Computed values

At the r2SCAN+rVV10//rev-vdW-DF2 level, CH2CHC* dissociation to CHCHC* + H* at the (111) surface of rhodium (remark: the same calculation in rev-vdW-DF2 missed its lab check; the slab's lower magnetic state isn't used) shows a transition-state energy relative to the adsorbed reactant of 0.49 eV.
According to PBE0-D3(BJ)/SMD//B3LYP-D4 with 12 explicit outer waters, the deprotonation of [InCl3(H2O)3] to [InCl3(OH)(H2O)2]⁻ and H⁺ in aqueous solution (remark: the same calculation in ωB97M-V/SMD missed its lab check; the method's mean absolute error on like measurements is 2.2 log units) has an ionisation constant pKa at 25 °C of 3.3.
At the ωB97M-V//ωB97X-D3(BJ) level, the gas-phase dissociative electron attachment e⁻ + SiMe2(nBu) → SiMe(nBu) + CH3⁻ (remark: not checked against measurements) shows a thermodynamic energy threshold E_thr at 0 K of 2.54 eV.
According to r2SCAN meta-GGA, interstitial H in amorphous In-Zn oxide (In:Zn = 2:1) (mean over O sites bonded to 1 In + 3 Zn) (remark: a learned potential made the glass; not checked against measurements) has a ΔE vs the average O site for the +1 charge state of -0.09 eV.